DFT results

DFT (PBE) run on Rb2SnBr3I3 (space group Fmm2) (remark: doubtful) finished: b = 11.61 angstrom
r²SCAN+rVV10 run on AuS2 (space group Fmmm) (remark: doubtful: two programs disagree under rev-vdW-DF2) finished: b = 6.855 angstrom
DFT (PBEsol) run on CuSbF4 (space group Cmmm), at 4 GPa (remark: doubtful) finished: b = 6.733 angstrom, c-axis lattice parameter = 3.650 angstrom, shortest Cu–neighbor distance in the first coordination shell = 2.017 angstrom, longest Cu bond length in the first coordination shell = 2.231 angstrom
DFT (PBEsol) run on GaCuCl4 (space group Cmmm) (remark: doubtful) finished: b = 8.898 angstrom
DFT (PBE) run on LiBF4 (space group Cmcm) (remark: doubtful) finished: b = 7.364 angstrom, c-axis lattice parameter = 6.088 angstrom
DFT (r2SCAN) run on ordered W0.5Mo0.5O3 (space group P21), +0.75% uniaxial strain along [100] (remark: doubtful: the cells may differ in a second way, such as a distortion that only some of them made, so their differences needn't come from the stated change) finished: b = 7.577 angstrom, c-axis lattice parameter = 7.345 angstrom, avg. transverse strain εT = -0.312 %
DFT (LDA) run on Al4Co (space group C2/m), at 10 GPa finished: b = 2.675 angstrom, c-axis lattice parameter = 6.352 angstrom, ρ = 4.324 g cm⁻³, average nearest-neighbour interatomic distance = 2.455 angstrom, average distance from the Co site to its 12 nearest neighbors = 2.559 angstrom
DFT (PBEsol) run on In2GeSiO7 (space group Cm) finished: b = 8.771 angstrom, c-axis lattice parameter = 4.848 angstrom, ρ = 5.351 g cm⁻³, average nearest-neighbour interatomic distance = 1.763 angstrom, lattice parameter β (conventional cell) = 102.0 degrees